Calculated properties

When W2MoO9 (space group No. 65) is calculated with PET-OMAD-S (machine-learned potential), the average volume per atom is 14 A^3/atom.
When neutral V_La in lanthanum hexaboride (space group No. 221) (28-atom simulation cell) is calculated with GGA-PBEsol, the mean outward relaxation of the nearest neighbours around the defect is -0.009 Å and the maximum change in position of a host atom is 0.012 Å.
We ran HSE06@PBE on a (100)-oriented surface of tetragonal zirconium oxide (10.8 Å slab) and found that its EA is 1.6 eV. When ZrO2 (phase not stated) is measured, the electron affinity is 2.07 eV.
When ordered Al0.25Ga0.75N (space group No. 8) is calculated with PET-OMat-S (machine-learned potential), the average volume per atom is 11 A^3/atom.